{"formula": "antifluorite potassium telluride", "xc": "r2SCANh", "energy of formation [eV per atom]": -1.25}
{"formula": "NiFeVO5", "sg": "C2/c, No. 15", "xc": "r2SCAN", "density [g/cm³]": 4.31, "cohesive energy [eV/atom]": 5.44}
{"formula": "LiVF3", "sg": "R-3", "xc": "r2SCAN+U", "volume [Å³ per atom]": 10.8}
{"formula": "BaSr2Hf2O7", "sg": "I4/mmm", "xc": "PBE0", "net moment [μB per atom]": 0.00}